Within PBEsol ΔSCF on r2SCAN+rVV10 geometries, a surface Hf atom (bonded to 4 F and 4 O; 2.2 Å below the adsorbate-free surface's top heavy atom) beside intact adsorbed EtCOOH on monoclinic HfO2(-111) fluorinated to 18.3 F atoms/nm² (coverage 0.76 per nm²) (remark: its lab check passed, but had no case like this; the surface is metastable, as it has a lower form; a bond of the surface opens; less sure for a transition metal in a compound) is found to have a core-level Hf 4f7/2 binding-energy shift (relative to the substrate's own line) of 0.88 eV.